First-principles data

Crystal; System; Method; Remark; Mo 3d5/2 core-level binding energy (CLBE, Fermi-level reference, aligned to one measured peak) [eV]; Mo 3d5/2 chemical shift referenced to the substrate's own Mo 3d5/2 line [eV]
Mo(110), with half a layer of O in threefold hollows (2×1); "surface Mo atom (bonded to O and 10 Mo, and to O of the adsorbate; 1.1 Å below the adsorbate-free surface's top heavy atom; one of 3 alike) beside reacted Ti(OiPr)4 (split into C9H21O3Ti (on Mo and O) and C3H7O (on Mo)), coverage 0.55 per nm²"; PBEsol ΔSCF on r²SCAN+rVV10 geometries; "its lab check passed, but had no case like this; other products may be lower"; 228.16; 0.27